Simulation summary

At the HSE06 level, alpha-Bi2O2(SeO3) shows a calculated least direct gap of 4.23 eV.
According to r2SCAN, HgTeO4 (C2/c) has a calculated least direct gap of 2.10 eV.
According to HSE06, AgIn3Sb2Te2 (P-4m2) has a calculated least direct gap of 0.44 eV.
According to r2SCANh, Mg3MoN4 (Pmn2_1) has a calculated least direct gap of 4.29 eV, a calculated band gap with spin-orbit coupling of 4.20 eV, a density of 3.68 g/cm³ and an energy above competing phases of -74 meV/atom.
According to HSE06, TbS2 (terbium disulfide) (P2_1/c) (remark: 4f levels left out) has a calculated least direct gap of 1.82 eV.
According to HSE06, Gd2O2Te (gadolinium oxytelluride) (I4/mmm) has a calculated least direct gap of 2.33 eV.
At the r2SCANh level, Ba3Ti2O7 (I4/mmm) shows a calculated least direct gap of 3.19 eV, a calculated band gap with spin-orbit coupling of 3.13 eV, a density of 6.06 g/cm³ and an energy above competing phases of 7 meV/atom.
According to HSE06, Lu3TaO7 (C222_1) has a calculated least direct gap of 5.20 eV.
According to r2SCAN+rVV10, PtAsP (P2_13) has a calculated least direct gap of 1.48 eV.
At the r2SCANh level, Ga2SiS (I-42d) shows a calculated least direct gap of 2.41 eV, a calculated band gap with spin-orbit coupling of 2.18 eV, a density of 3.87 g/cm³ and an energy above competing phases of 50 meV/atom.
According to HSE06, kyawthuite (bismuth antimonate) (C2/c) has a calculated least direct gap of 4.40 eV and a calculated band gap with spin-orbit coupling of 4.08 eV.
According to HSE06, Mg2HgSe3 (Cmc21) has a calculated least direct gap of 2.30 eV and a calculated band gap with spin-orbit coupling of 2.18 eV.
According to HSE06, Ca4Al2Si2O11 (C2) has a calculated least direct gap of 6.61 eV.
At the r2SCAN level, SrGa12O19 (strontium hexagallate) (P6_3mc) shows a calculated least direct gap of 2.89 eV.
At the HSE06 level, Zn3Sn2O7 (Cmc2_1) shows a calculated least direct gap of 2.99 eV.
At the r2SCAN+U level, Ba8Mn8O21 (Pm) shows a calculated least direct gap of 1.52 eV.